Computed values

r²SCAN+rVV10 predicts that InGaSe$_{3}$ [Cm] has a ΔH$_{f}$ of -0.67 eV per atom.

r2SCAN meta-GGA gives Ga3OCl5 [P-1] a ΔH$_{f}$ of -1.37 eV per atom.

r²SCAN+U predicts that double perovskite Ca$_{2}$FeOsO$_{6}$ has a ΔH$_{f}$ of -2.31 eV per atom.

r2SCAN meta-GGA gives Cs$_{4}$TeI$_{2}$ [Cmmm] a ΔH$_{f}$ of -1.48 eV per atom.

r2SCAN meta-GGA predicts that ReAl$_{2}$Si [P4$_{2}$/mnm] has a ΔH$_{f}$ of -0.23 eV per atom.

r2SCAN meta-GGA gives rutile PtO$_{2}$ a ΔH$_{f}$ of -0.59 eV per atom. Experimentally, PtO2 (phase not stated) has a formation enthalpy of -134 kJ/mol (298 K).

HSEsol predicts that MgAl$_{4}$Te$_{7}$ [P1] has a ΔH$_{f}$ of -0.63 eV per atom.

r2SCAN meta-GGA predicts that WRe6Ir [P-6m2] has a ΔH$_{f}$ of -0.03 eV per atom.

vdW-DF3-opt2 predicts that Li6GeSbSeS [I4mm] has a ΔH$_{f}$ of -0.89 eV per atom.

r²SCAN+rVV10 gives Y$_{4}$BiTe$_{4}$ [P-3m1] a ΔH$_{f}$ of -1.50 eV per atom.

r2SCAN meta-GGA gives Mn$_{3}$Al$_{18}$C$_{11}$ [P2/c] a ΔH$_{f}$ of -0.18 eV per atom.

r2SCAN meta-GGA gives TiWC$_{2}$ [R-3m] a ΔH$_{f}$ of -0.50 eV per atom.

HSE06 hybrid DFT predicts that Cu9Cd3SnSb3S13 [P1] has a ΔH$_{f}$ of -0.43 eV per atom.

HSE06 hybrid DFT gives InWO$_{4}$ [C2/m] a ΔH$_{f}$ of -1.85 eV per atom.

HSE06 hybrid DFT gives Ra4ZrTi2SnO12 [P63mc] a ΔH$_{f}$ of -2.94 eV per atom.

r2SCAN meta-GGA gives η-AuSn$_{4}$ [Ccce] a ΔH$_{f}$ of 0.03 eV per atom. As measured, AuSn4 (η, PtSn4 type, Aea2) has a formation enthalpy of -39.5 kJ/mol.

r²SCANh predicts that CaTaNbO$_{6}$ [P3] has a ΔH$_{f}$ of -3.18 eV per atom.

HSE06 hybrid DFT gives Tl$_{4}$MgNb$_{2}$O$_{8}$ [P-31m] a ΔH$_{f}$ of -1.92 eV per atom.

r2SCAN meta-GGA predicts that MgIn5Ga [Pbcm] has a ΔH$_{f}$ of -0.01 eV per atom.

r2SCAN meta-GGA predicts that CoNiPt [Cmcm] has a ΔH$_{f}$ of -0.08 eV per atom.

r²SCAN+U predicts that Ca$_{3}$Cu$_{5}$O$_{8}$ [P4/mmm] has a ΔH$_{f}$ of -1.72 eV per atom.

r2SCAN meta-GGA predicts that Cu$_{4}$AlSi [C2/m] has a ΔH$_{f}$ of -0.09 eV per atom.

r2SCAN meta-GGA predicts that Al2Ti2SiO9 [C2/c] has a ΔH$_{f}$ of -3.17 eV per atom.

r2SCAN meta-GGA gives Hg$_{4}$Sn$_{3}$ [R-3m] a ΔH$_{f}$ of 0.12 eV per atom.